Calculated properties

Formula; System; Theory; Remark; Result
hydroxylated (101) face of α-cristobalite (SiO₂) bearing 4.9 Q³ silanols per nm²; etch step (*O)3SiF + HCOOH(g) → (*O)2SiF(OCHO) + *OH (HCOOH breaking the Si-O back bond), 1.63 nm² slab model; transition-state theory on r²SCAN+rVV10; this method missed its lab check on barriers; "base-10 logarithm of the reaction rate in s⁻¹ per unoccupied site, starting from the gaseous reactant at 1 Torr and 25 °C -10.8; base-10 logarithm of the reaction rate in s⁻¹ per unoccupied site, starting from the gaseous reactant at 1 Torr and 250 °C -5.6; base-10 logarithm of the reaction rate in s⁻¹ per unoccupied site, starting from the gaseous reactant at 1 Torr and 600 °C -2.7; log base 10 of the per-second reaction rate constant of the adsorbed species at 25 °C -10.4; log base 10 of the per-second reaction rate constant of the adsorbed species at 250 °C -0.6; log base 10 of the per-second reaction rate constant of the adsorbed species at 600 °C 4.6"
silicon (001)-2x1 passivated with hydrogen except at the sites involved; reaction B(CH3)3(g) → B(CH3)2* + CH3* (dissociative adsorption) at the two atoms of one dimer (bare Si and bare Si), lateral cell size 2.36 nm²; transition-state theory on rev-vdW-DF2//r²SCAN+rVV10; r2SCAN+rVV10 missed its lab check on barriers; "base-10 logarithm of the forward reaction rate (s⁻¹ per vacant site) for the gaseous reactant at 1 Torr and 400 °C 2.1; base-10 logarithm of the forward reaction rate (s⁻¹ per vacant site) for the gaseous reactant at 1 Torr and 600 °C 1.7; base-10 logarithm of the forward reaction rate (s⁻¹ per vacant site) for the gaseous reactant at 1 Torr and 800 °C 1.4; base-10 logarithm of the forward reaction rate (s⁻¹ per vacant site) for the gaseous reactant at 1 Torr and 1000 °C 1.3; base-10 log of the elementary-step rate constant, in s⁻¹, from the adsorbed initial state at 400 °C 11.1; base-10 log of the elementary-step rate constant, in s⁻¹, from the adsorbed initial state at 600 °C 11.2"
clean Ir(111) surface; etch step NF3(g) → F (on 1 Ir) + NF2 (on 1 Ir) (NF3 breaking its N-F bond), A = 1.02 nm² per surface cell; transition-state theory on r²SCAN+rVV10; not checked against measurements; "log10 of the rate per vacant site in s⁻¹ for barrier crossing from the gas phase, 1 Torr and 250 °C 4.8; log10 of the rate per vacant site in s⁻¹ for barrier crossing from the gas phase, 1 Torr and 600 °C 3.6; log10 of the kinetic constant in s⁻¹ for the adsorbed molecule passing over the barrier at 25 °C 11.2; log10 of the kinetic constant in s⁻¹ for the adsorbed molecule passing over the barrier at 250 °C 11.9; log10 of the kinetic constant in s⁻¹ for the adsorbed molecule passing over the barrier at 600 °C 12.3"
Ge(110) with a single hydrogen atom chemisorbed on each first-layer germanium atom; etch step (*Ge)(*GeH)2GeH + HF(g) → (*Ge)(*GeH)GeHF + *GeH2 (HF breaking the Ge-Ge chain bond), 1.36 nm² slab model; transition-state theory on HSE06-D3(BJ)//r²SCAN+rVV10 with a ωB97M-V cluster correction; r2SCAN+rVV10 missed its lab check on barriers; "base-10 logarithm of the reaction rate in s⁻¹ per unoccupied site, starting from the gaseous reactant at 1 Torr and 25 °C -29.2; base-10 logarithm of the reaction rate in s⁻¹ per unoccupied site, starting from the gaseous reactant at 1 Torr and 250 °C -15.2; base-10 logarithm of the reaction rate in s⁻¹ per unoccupied site, starting from the gaseous reactant at 1 Torr and 600 °C -7.7; log base 10 of the per-second reaction rate constant of the adsorbed species at 25 °C -22.0"
F-terminated Si₀.₅Ge₀.₅(100)-(2×1) surface with one F per dimer atom; etch step (*Si)2(*SiF)GeF + HF(g) → (*Si)(*SiF)GeF2 + *SiH (HF breaking the Ge-Si back bond), Ge site with initial d(Ge–F) = 1.74 Å and d(Ge–Si) = 2.40, 2.41, 2.46 Å, 1.22 nm² supercell; transition-state theory on RPBE//r²SCAN+rVV10; "r2SCAN+rVV10 missed its lab check on barriers; one random arrangement of the alloy"; "log10 of the rate per vacant site in s⁻¹ for barrier crossing from the gas phase, 1 Torr and 25 °C -23.4; log10 of the rate per vacant site in s⁻¹ for barrier crossing from the gas phase, 1 Torr and 250 °C -12.1; log10 of the rate per vacant site in s⁻¹ for barrier crossing from the gas phase, 1 Torr and 600 °C -6.0"
beta-Si₃N₄ (0001) surface, 6.0 NH₂/nm² + 6.0 NH/nm²; reaction N-H* + Si2H6 → N-SiH3* + SiH4 (first ligand exchange), lateral cell area of 1.50 nm²; transition-state theory on RPBE//r²SCAN+rVV10; r2SCAN+rVV10 missed its lab check on barriers; "log₁₀ of the rate of crossing the barrier from the gas, per free site, in s⁻¹, at p = 1 Torr and T = 100 °C -21.8; log₁₀ of the rate of crossing the barrier from the gas, per free site, in s⁻¹, at p = 1 Torr and T = 200 °C -16.9; log₁₀ of the rate of crossing the barrier from the gas, per free site, in s⁻¹, at p = 1 Torr and T = 300 °C -13.6; log₁₀ of the rate of crossing the barrier from the gas, per free site, in s⁻¹, at p = 1 Torr and T = 400 °C -11.3"
AlN(101̄0) with Al-NH₂ and N-H surface groups, one on each top Al and N atom; "reaction N-AlCl2* + H → N-AlCl* + HCl (ligand's removal by a hydrogen atom; following N-H* + AlCl3 → N-AlCl2* + HCl; the grafted Al is bonded to one N and two NH2 of the surface), lateral cell area of 0.93 nm²"; transition-state theory on HSE06-D3(BJ)//r²SCAN+rVV10; "not checked against measurements; the products lie above the transition state"; "log₁₀ of the rate of crossing the barrier from the gas, per free site, in s⁻¹, at p = 1 Torr and T = 100 °C -7.0; log₁₀ of the rate of crossing the barrier from the gas, per free site, in s⁻¹, at p = 1 Torr and T = 200 °C -4.4; log₁₀ of the rate of crossing the barrier from the gas, per free site, in s⁻¹, at p = 1 Torr and T = 300 °C -2.7; log₁₀ of the rate of crossing the barrier from the gas, per free site, in s⁻¹, at p = 1 Torr and T = 400 °C -1.5"